Simulation summary

- tetragonal bismuth oxyiodide, +0.8% biaxial strain in the (001) plane: RPBE calculated band gap 1.66 eV; vs expt.: unstrained BiOI (PbFCl type, P4/nmm): band gap = 1.8 eV (approximate)
- CaMg9Co2 (P6/mmm), +0.8% uniaxial strain along [1-100]: PBEsol volume 22.1 Å³ per atom
- tetragonal indium monosulfide (No. 140), +1.5% uniaxial strain along [110]: PET-OMat-S (machine-learned potential) energy relative to the unstrained cell 0.464 meV/atom, uniaxial stress, positive in tension 0.371 GPa
- Hf2TiVO8 (P2/m): PBE largest spin moment on one atom 0.999 μB
- spinel magnesium gallate, -1% biaxial strain in the (001) plane: PBE density 5.043 g/cm³, mean distance to the nearest neighbour 1.993 Å, shortest distance from Ga to its first shell of neighbours 2.014 Å, longest distance from Ga to its first shell of neighbours 2.037 Å, strain normal to the (001) plane 1.200 %; vs expt.: unstrained MgGa2O4 (spinel, Fd-3m): density = 5.298 g/cm³ (X-ray density)
- tetragonal HfNi$_{12}$Ga$_{3}$ (No. 123): PBE magnetic moment 0.13 μB per atom
- Fe2PdCo (P3m1): PET-OMat-S (machine-learned potential) lowest optical phonon at the zone centre (negative if imaginary) -52.97 cm⁻¹
- tetragonal lithium nickel oxide (No. 123): r2SCAN density of states within about 0.2 eV of the Fermi level 0.360 states/eV per atom, mean Fermi velocity 3.857 10⁵ m/s, spin polarisation near the Fermi level -11.76 %, largest spin moment on one atom 1.328 μB
- tetragonal FeCo$_{3}$PtNi$_{3}$ (No. 99), +2% uniaxial strain along [001], other dimensions held: PET-OMat-S (machine-learned potential) energy relative to the unstrained cell 3.263 meV/atom, uniaxial stress, positive in tension 4.508 GPa
- ordered Ba0.5Sr0.5HfO3 (P4/mmm), +3% biaxial strain in the (001) plane: r2SCAN volume 14.8 Å³ per atom
- monoclinic Zn$_{2}$HfSiO$_{6}$ (No. 14): LDA (remark: doubtful: it includes the strain energy of another functional's geometry) formation energy -2.65 eV per atom
- tetragonal AuIn (No. 123), started as Cmmm: PBEsol formation energy -0.15 eV per atom; vs expt.: AuIn (phase not stated): formation enthalpy = -10.8 kcal/mol, or -0.234 eV/atom (298.15 K)
- cubic perovskite rubidium magnesium fluoride (No. 221): WC bulk modulus 71 GPa
- rhombohedral ScNbSe$_{3}$ (No. 148), on the lattice of ScNbTe3: PBE (remark: doubtful) density of states within about 0.2 eV of the Fermi level 0.796 states/eV per atom
- TaPtTe4 (P2/m): r2SCAN+rVV10 density of states within about 0.2 eV of the Fermi level 0.580 states/eV per atom
- tetragonal KBaI$_{2}$Br (No. 123): PBEsol volume 54.6 Å³ per atom
- orthorhombic WMo$_{2}$ (No. 69): PBE lattice constant a 3.170 Å, lattice constant b 4.482 Å, lattice constant c 13.46 Å, density 13.05 g/cm³, mean distance to the nearest neighbour 2.743 Å, shortest distance from Mo to its first shell of neighbours 2.741 Å
- monoclinic lithium carbonate (No. 15): PBE mean distance from the Li site to its 6 nearest neighbours 2.195 Å
- tetragonal PtCuAl$_{2}$ (No. 123): PBEsol (remark: without LO-TO splitting) highest zone-center phonon 321 cm⁻¹
- orthorhombic AsTaO$_{4}$ (No. 65): r2SCAN calculated smallest direct gap 1.243 eV
- AgAu4Sn (P-6m2): revTPSS density of states within about 0.2 eV of the Fermi level 0.230 states/eV per atom
- monoclinic SnSi$_{2}$O$_{6}$ (No. 5): PBE formation energy -2.19 eV per atom
- rhombohedral InAl$_{3}$O$_{6}$ (No. 146), +0.75% biaxial strain in the (10-10) plane: PBE energy relative to the unstrained cell 1.127 meV/atom, mean in-plane stress, positive in tension 2.760 GPa
- Hf1 Ni2 Sb4 Sr1 (#99), at 2 GPa: PBE density of states within about 0.2 eV of the Fermi level 0.547 states/eV per atom